First-principles data

crystal & space group & case & theory & atomic volume [A^3/atom] \\
\hline
AlGa3Ca & I4mm, tetragonal & - & r²SCAN & 20.2 \\
HfTaNb7 & Cm & - & PET-OMat-S (machine-learned potential) & 18.7 \\
Rb2NbMnF6 & Fm-3m & - & TPSSh & 16.2 \\
Mg6IrRh2Cu3 & C2/m & at 6 GPa & r2SCAN+SOC & 14.1 \\